DFT results

[r2SCAN+rVV10] amorphous HfO2 with 6.7 OH/nm², inhibitor layer of acetic acid (bound by AcOH + OH* → C2H3O2* + H2O), surface cell area 1.19 nm², 0.8 molecules nm⁻² (remark: one patch of a glass that a learned potential made): mean O-Hf bond length to the surface = 2.18 Å, mean charge of a molecule's largest adsorbed fragment from Bader analysis = -0.75 e, μ_cell(inhibited) − μ_cell(uninhibited), positive for the positive end outward = 0.02 e Å